* product complex of the gas-phase ligand exchange AlH(CH3)2 + Al(N(CH3)2)3 → Al(N(CH3)2)(CH3)2 + AlH(N(CH3)2)2, spin-zero state: ωB97X-D3(BJ) Al-H bond length (bond that breaks during the reaction) 3.93 Å, MBO of the Al–H bond that breaks in the reaction 0.00, Al-N bond length (bond that breaks during the reaction) 1.96 Å, MBO of the Al–N bond that breaks in the reaction 0.64, r_Al–N (bond formed during the reaction) 1.96 Å, Al-N Mayer bond order (bond formed by the reaction) 0.62